DFT results

formula & symmetry & theory & density of states within about 0.2 eV of the Fermi energy [states/eV per atom] \\
\hline
cubic Cr$_{3}$Pd & No. 223 & rSCAN & 1.349 \\